Computed values

We ran DFT-HSE06 on a Hf vacancy defect in Hf33.33O66.67 glass (remark: this method failed its lab check; a learned potential made the glass) and found that its standard deviation over sites of the transition level above valence band (-2/-3) is 0.24 eV, its standard deviation over sites of the transition level above valence band (-3/-4) is 0.11 eV and its standard deviation over sites of the transition level above valence band (-2/-4) is 0.16 eV. When N vacancy in amorphous AlN is calculated with DFT-HSE06 (remark: this method failed its lab check in oxides; a learned potential made the glass), the standard deviation over sites of the transition level above valence band (+3/+2) is 0.57 eV, the standard deviation over sites of the transition level above valence band (+2/+1) is 0.54 eV, the standard deviation over sites of the transition level above valence band (+1/0) is 0.37 eV, the standard deviation over sites of the transition level above valence band (0/-1) is 0.25 eV and the standard deviation over sites of the transition level above valence band (+3/+1) is 0.52 eV. We ran DFT-HSE06 on substitutional Nb on the La site in La40O60 glass (remark: this method failed its lab check; a learned potential made the glass) and found that its standard deviation over sites of the transition level above valence band (+2/+1) is 0.20 eV, its standard deviation over sites of the transition level above valence band (+1/0) is 0.32 eV, its standard deviation over sites of the transition level above valence band (0/-1) is 0.26 eV, its standard deviation over sites of the transition level above valence band (+2/0) is 0.19 eV and its standard deviation over sites of the transition level above valence band (+1/-1) is 0.17 eV. We ran DFT-HSE06 on C in an interstitial position in N40O20Si40 glass (remark: this method failed its lab check in oxides; a learned potential made the glass) and found that its standard deviation over sites of the transition level above valence band (+2/+1) is 0.44 eV, its standard deviation over sites of the transition level above valence band (+1/0) is 0.74 eV, its standard deviation over sites of the transition level above valence band (0/-1) is 0.48 eV, its standard deviation over sites of the transition level above valence band (-1/-2) is 0.90 eV, its standard deviation over sites of the transition level above valence band (+2/0) is 0.56 eV and its standard deviation over sites of the transition level above valence band (0/-2) is 0.49 eV. When B in an interstitial position in Al18.18O63.64Zr18.18 glass is calculated with DFT-HSE06 (remark: this method failed its lab check; a learned potential made the glass; the carrier often lies away from the defect), the standard deviation over sites of the transition level above valence band (+3/+2) is 0.18 eV. We ran DFT-HSE06 on Ti on Sn's site in amorphous SnO2 (remark: this method failed its lab check; a learned potential made the glass) and found that its standard deviation over sites of the transition level above valence band (+1/0) is 0.18 eV. When substitutional Y on the Zr site in O66.67Si16.67Zr16.67 glass is calculated with DFT-HSE06 (remark: this method failed its lab check; a learned potential made the glass), the standard deviation over sites of the transition level above valence band (0/-1) is 0.33 eV. When Pd on Zr's site in amorphous ZrO2 is calculated with DFT-HSE06 (remark: this method failed its lab check; a learned potential made the glass), the standard deviation over sites of the transition level above valence band (0/-2) is 0.53 eV and the standard deviation over sites of the transition level above valence band (-2/-4) is 0.32 eV. We ran DFT-HSE06 on Fe substituting for In in a-InGaZnO (atomic ratio In:Ga:Zn:O = 14.3:14.3:14.3:57.1) (remark: this method failed its lab check; a learned potential made the glass; often metastable) and found that its standard deviation over sites of the transition level above valence band (0/-1) is 0.14 eV. When substitutional I on the O site in Ga40O60 glass is calculated with DFT-HSE06 (remark: this method failed its lab check; a learned potential made the glass; only 2 of 6 sites gave a value), the standard deviation over sites of the transition level above valence band (+1/0) is 0.64 eV and the standard deviation over sites of the transition level above valence band (0/-1) is 0.23 eV. We ran DFT-HSE06 on substitutional Al on the Hf site in Hf18.18N18.18O45.45Si18.18 glass (remark: this method failed its lab check in oxides; a learned potential made the glass; the carrier often lies away from the defect) and found that its standard deviation over sites of the transition level above valence band (0/-1) is 0.21 eV. We ran DFT-HSE06 on Ti in an interstitial position in O71.43Ta28.57 glass (remark: this method failed its lab check; a learned potential made the glass) and found that its standard deviation over sites of the transition level above valence band (+4/+3) is 0.48 eV, its standard deviation over sites of the transition level above valence band (+3/+2) is 0.15 eV, its standard deviation over sites of the transition level above valence band (+2/+1) is 0.20 eV, its standard deviation over sites of the transition level above valence band (+1/0) is 0.31 eV and its standard deviation over sites of the transition level above valence band (+3/+1) is 0.12 eV. We ran DFT-HSE06 on Cl in an interstitial position in Al42.86N14.29O42.86 glass (remark: this method failed its lab check in oxides; a learned potential made the glass) and found that its standard deviation over sites of the transition level above valence band (+1/0) is 0.81 eV and its standard deviation over sites of the transition level above valence band (0/-1) is 0.45 eV. We ran DFT-HSE06 on N on O's site in amorphous SrTiO3 (remark: this method failed its lab check; a learned potential made the glass) and found that its standard deviation over sites of the transition level above valence band (+1/0) is 0.36 eV, its standard deviation over sites of the transition level above valence band (0/-1) is 0.37 eV and its standard deviation over sites of the transition level above valence band (+1/-1) is 0.35 eV. We ran DFT-HSE06 on substitutional Ge on the Si site in N18.18O45.45Si36.36 glass (remark: this method failed its lab check in oxides; a learned potential made the glass; HSE06 spreads holes too much in silica; the carrier often lies away from the defect) and found that its standard deviation over sites of the transition level above valence band (+1/0) is 0.12 eV. We ran DFT-HSE06 on substitutional Co on the Al site in Al40O60 glass (remark: this method failed its lab check; a learned potential made the glass) and found that its standard deviation over sites of the transition level above valence band (+1/0) is 0.24 eV and its standard deviation over sites of the transition level above valence band (0/-1) is 0.15 eV. We ran DFT-HSE06 on interstitial O in Al20La20O60 glass (remark: this method failed its lab check; a learned potential made the glass) and found that its standard deviation over sites of the transition level above valence band (+1/0) is 0.16 eV, its standard deviation over sites of the transition level above valence band (0/-1) is 0.31 eV, its standard deviation over sites of the transition level above valence band (-1/-2) is 0.27 eV and its standard deviation over sites of the transition level above valence band (0/-2) is 0.23 eV. When Na in an interstitial position in O66.67Si33.33 glass is calculated with DFT-HSE06 (remark: this method failed its lab check; a learned potential made the glass; HSE06 spreads holes too much in silica), the standard deviation over sites of the transition level above valence band (+1/0) is 0.16 eV. We ran DFT-HSE06 on substitutional Zr on the Ti site in O66.67Ti33.33 glass (remark: this method failed its lab check; a learned potential made the glass) and found that its standard deviation over sites of the transition level above valence band (+1/0) is 0.17 eV. When Cu in an interstitial position in O60Sn20Zn20 glass is calculated with DFT-HSE06 (remark: this method failed its lab check; a learned potential made the glass), the standard deviation over sites of the transition level above valence band (+3/+2) is 0.18 eV and the standard deviation over sites of the transition level above valence band (+2/+1) is 0.23 eV. We ran DFT-HSE06 on Li in an interstitial position in Al25O62.5Si12.5 glass (remark: this method failed its lab check; a learned potential made the glass; HSE06 spreads holes too much in silica; the carrier often lies away from the defect) and found that its standard deviation over sites of the transition level above valence band (+1/0) is 0.26 eV. When Se on N's site in amorphous Si3N4 is calculated with DFT-HSE06 (remark: this method failed its lab check in oxides; a learned potential made the glass), the standard deviation over sites of the transition level above valence band (+2/+1) is 0.26 eV, the standard deviation over sites of the transition level above valence band (+1/0) is 0.75 eV, the standard deviation over sites of the transition level above valence band (0/-1) is 0.90 eV and the standard deviation over sites of the transition level above valence band (+1/-1) is 0.68 eV. We ran DFT-HSE06 on substitutional Mo on the Y site in O60Y40 glass (remark: this method failed its lab check; a learned potential made the glass) and found that its standard deviation over sites of the transition level above valence band (+3/+2) is 0.27 eV, its standard deviation over sites of the transition level above valence band (+2/+1) is 0.26 eV, its standard deviation over sites of the transition level above valence band (+1/0) is 0.23 eV and its standard deviation over sites of the transition level above valence band (0/-1) is 0.34 eV. We ran DFT-HSE06 on C in an interstitial position in Hf16.67O66.67Si16.67 glass (remark: this method failed its lab check; a learned potential made the glass) and found that its standard deviation over sites of the transition level above valence band (+3/+2) is 0.48 eV, its standard deviation over sites of the transition level above valence band (+2/+1) is 0.70 eV, its standard deviation over sites of the transition level above valence band (+1/0) is 0.37 eV, its standard deviation over sites of the transition level above valence band (0/-1) is 0.39 eV, its standard deviation over sites of the transition level above valence band (-1/-2) is 0.32 eV and its standard deviation over sites of the transition level above valence band (-2/-3) is 0.72 eV. When Ge on Nb's site in amorphous Nb2O5 is calculated with DFT-HSE06 (remark: this method failed its lab check; a learned potential made the glass; the carrier often lies away from the defect), the standard deviation over sites of the transition level above valence band (-1/-2) is 0.15 eV and the standard deviation over sites of the transition level above valence band (-2/-3) is 0.48 eV. When substitutional Ru on the Al site in Al25Hf12.5O62.5 glass is calculated with DFT-HSE06 (remark: this method failed its lab check; a learned potential made the glass), the standard deviation over sites of the transition level above valence band (+3/+2) is 0.30 eV, the standard deviation over sites of the transition level above valence band (+2/+1) is 0.40 eV, the standard deviation over sites of the transition level above valence band (+1/0) is 0.44 eV and the standard deviation over sites of the transition level above valence band (0/-1) is 0.42 eV.